DFT results

(101) face of alpha-cristobalite SiO2 carrying 4.9 hydroxyls per square nanometre as single silanols, C atom (in a molecule with no bond to the surface; bonded to 2 H, O and C) of intact adsorbed SiMe3(OEt), coverage 0.61 per nm²
functional: HSE06 ΔSCF on r2SCAN+rVV10 geometries
remark: its lab check passed, but had no case like this
EB(C 1s) (adsorbate-free surface E_vac = 0, calibrated to one experimental line): 292.11 eV